Boltzmann equation in r²SCAN+U predicts that Gd3CuO6 in P-1, no. 2 (temperature: 300) (remark: without scattering by spins) has an orientation-averaged phonon thermal conductivity at T = 300 K from r²SCAN+U Boltzmann transport calculations of 3.62 W/(m·K), a smallest principal value of the r2SCAN+U lattice thermal conductivity tensor at 300 K of 3.02 W/(m·K) and a lattice thermal conductivity anisotropy κ_max/κ_min at 300 K (r2SCAN+U) of 1.33.

Boltzmann equation in r²SCAN+U predicts that Cu5O2(PO4)2 in P-1 (temperature: 300) (remark: without scattering by spins) has an orientation-averaged phonon thermal conductivity at T = 300 K from r²SCAN+U Boltzmann transport calculations of 1.46 W/(m·K), a smallest principal value of the r2SCAN+U lattice thermal conductivity tensor at 300 K of 0.93 W/(m·K) and a lattice thermal conductivity anisotropy κ_max/κ_min at 300 K (r2SCAN+U) of 2.09.

Boltzmann equation in r²SCAN+U gives Dy2MgReO6 in P2_1/c, no. 14 (temperature: 300) (remark: without scattering by spins) an orientation-averaged phonon thermal conductivity at T = 300 K from r²SCAN+U Boltzmann transport calculations of 4.71 W/(m·K) and a lowest directional κ_L at 300 K (r2SCAN+U, phonon BTE) of 4.37 W/(m·K).

Boltzmann equation in r²SCAN+U predicts that NiGeO3 in R-3 (temperature: 300) (remark: without scattering by spins) has an orientation-averaged phonon thermal conductivity at T = 300 K from r²SCAN+U Boltzmann transport calculations of 18.06 W/(m·K), a lowest directional κ_L at 300 K (r2SCAN+U, phonon BTE) of 16.45 W/(m·K) and a κ_L,max/κ_L,min at 300 K from the r²SCAN+U phonon BTE of 1.15.